DFT results

r²SCAN+rVV10 gives H2O adsorbed on a full inhibitor layer of 1-hexyne (bound by BuCCH + OH* → C6H9* + H2O; 5.0 per nm²) on amorphous HfO<sub>2</sub> film surface with an areal OH density of 6.7/nm² (slab cell with a surface area of 1.19 nm²) (remark: one patch of a glass that a learned potential made; the reference surface relaxed to a lower form) a minimum O(molecule)–Hf(surface) distance of 2.35 Å, a minimum H(molecule)–O(surface) distance of 1.76 Å and a net Bader charge of the adsorbed molecule of -0.01 e.